Simulation summary

SnSi$_{4}$Ge$_{5}$ (space group Cm) / PBE / a: 13.41 Å / lattice parameter b: 4.045 Å / unit-cell edge length c: 9.914 Å
Al$_{3}$GaIn$_{2}$P$_{3}$N$_{3}$ (space group Cm) / SevenNet-0 (machine-learned potential) / atomic volume: 17.1 Å3/atom
Sn$_{2}$Si$_{3}$C$_{5}$ (space group P3m1) / PBE / atomic volume: 12.8 Å3/atom
PbSn$_{2}$Si (space group P2$_{1}$/m), As$_{\mathrm{Pb}}$ center, substituted fraction x = 1/8 / r²SCAN (remark: doubtful) / substitutional energy: -0.18 eV
beta-cristobalite SiO2 (space group I-42d), (110) surface, 7.1 Å film / PBE / E$_{surf}$: 1.90 J/m2 [lab value: SiO2 (amorphous): mean surface energy = 0.26 J/m² (siloxane (Si-O-Si) surface)]
CsCdI2Br (space group P4/mmm) / WC (remark: doubtful: it includes the strain energy of another functional's geometry) / mixing energy relative to CsCdBr$_{3}$ and CsCdI$_{3}$ in the Pm$\bar{3}$m structure: 6.104 meV per atom
t-zirconium oxide (100) surface, t$_{film}$ = 7.2 Å / HSE06@PBE / calculated band gap: 5.40 eV [lab value: bulk ZrO2 (tetragonal, P42/nmc): band gap = 5.8 eV]
bismuth tellurium iodide (space group P6$_{3}$mc), nanosheet, 4 ML / PBE+D3(BJ) (remark: doubtful) / electron affinity: 3.80 eV
B2 AlRu (space group Pm-3m) / BLYP / DOS within ~0.2 eV of E$_{F}$: 0.766 states/eV per atom / average v$_{F}$: 5.691 10⁵ m/s
NiPtV (110) surface (space group Pmmm), t$_{film}$ = 6.4 Å / PBEsol / E$_{surf}$: 2.33 J/m2
Hf3ZrO8 (space group Amm2) / LDA / calculated maximum gap around the Fermi energy: 4.305 eV / calculated energy of the lowest unoccupied state relative to the highest occupied state: 4.305 eV
zinc tungsten oxide (010) surface (space group P2/c), t$_{film}$ = 11.6 Å / HSE06@PBE / calculated band gap: 4.83 eV